Relaxed structures from a DFT study of an adatom of Al on free-standing monolayer 1T-HfS2

They can include metastable forms and reference structures, such as a clean host or a free molecule. Learned potentials proposed many of the starting structures, and made any amorphous part.

A slab (AlHf36S72, charge -1, net moment 2 μB), relaxed in HSE06:
109
Lattice="21.8967 0 0 -10.9484 18.9631 0 0 0 19" pbc="T T F"
S 1.887 1.094 7.197
S 20.017 1.086 7.174
S 10.946 16.785 7.193
S 5.499 1.07 7.319
S 12.768 1.059 7.347
S 16.4 1.068 7.297
S 0.005 4.22 7.299
S 3.679 4.229 7.317
S 14.589 4.22 7.347
S 18.225 4.228 7.299
S -1.829 7.378 7.337
S 1.834 7.376 7.342
S 5.477 13.687 7.337
S 9.126 13.663 7.312
S 12.772 13.667 7.317
S -7.294 16.855 7.322
S 3.644 16.859 7.331
S 7.297 16.851 7.293
S 9.126 1.059 7.361
S 7.31 4.219 7.363
S 10.948 4.216 7.365
S 5.485 7.373 7.36
S 9.128 7.371 7.37
S 12.772 7.373 7.365
S 16.417 7.377 7.35
S -3.653 10.535 7.362
S -0.001 10.536 7.357
S 3.654 10.531 7.356
S 7.305 10.526 7.357
S 10.95 10.523 7.361
S 14.595 10.53 7.361
S -5.476 13.691 7.355
S -1.827 13.697 7.364
S 1.822 13.695 7.355
S -3.647 16.861 7.355
S -0.003 16.86 7.359
Hf 0.003 -0.001 8.425
Hf 3.675 0.019 8.712
Hf 18.236 0.021 8.689
Hf 1.852 3.168 8.702
Hf 20.049 3.161 8.693
Hf 5.483 15.815 8.75
Hf 9.132 15.776 8.696
Hf 12.77 15.772 8.71
Hf 7.304 0.002 8.796
Hf 10.954 0.004 8.796
Hf 14.604 0.007 8.77
Hf 5.486 3.16 8.788
Hf 9.132 3.156 8.803
Hf 12.783 3.157 8.792
Hf 16.426 3.16 8.763
Hf -0.006 6.308 8.757
Hf 3.653 6.32 8.782
Hf 7.308 6.316 8.803
Hf 10.96 6.314 8.805
Hf 14.606 6.315 8.793
Hf 18.245 6.312 8.775
Hf -1.83 9.473 8.791
Hf 1.821 9.477 8.784
Hf 5.478 9.479 8.792
Hf 9.133 9.477 8.801
Hf 12.782 9.477 8.802
Hf 16.422 9.475 8.798
Hf -7.297 12.637 8.795
Hf -3.655 12.641 8.8
Hf -0.003 12.644 8.796
Hf 3.651 12.648 8.781
Hf 7.301 12.64 8.777
Hf 10.956 12.632 8.783
Hf -5.477 15.804 8.783
Hf -1.826 15.808 8.798
Hf 1.83 15.812 8.786
S 0.001 2.004 10.099
S -9.209 17.959 10.111
S 9.212 17.959 10.095
S 3.624 2.09 10.178
S 7.293 2.103 10.236
S 10.957 2.102 10.235
S 14.618 2.099 10.218
S 18.28 2.087 10.164
S -1.813 5.225 10.184
S 1.82 5.228 10.187
S 5.468 5.259 10.229
S 9.127 5.264 10.241
S 12.784 5.261 10.238
S 16.439 5.254 10.22
S -3.641 8.415 10.225
S 0.004 8.407 10.211
S 3.649 8.42 10.222
S 7.299 8.429 10.233
S 10.953 8.428 10.241
S 14.606 8.424 10.237
S -5.475 11.591 10.237
S -1.822 11.583 10.229
S 1.833 11.586 10.221
S 5.482 11.596 10.219
S 9.128 11.6 10.225
S 12.773 11.597 10.233
S -7.326 14.772 10.201
S -3.659 14.755 10.228
S 0.007 14.751 10.226
S 3.67 14.758 10.205
S 7.331 14.774 10.181
S 10.95 14.78 10.174
S -5.507 17.922 10.201
S -1.825 17.909 10.236
S 1.842 17.909 10.221
S 5.517 17.92 10.179
Al -10.94 18.957 11.826
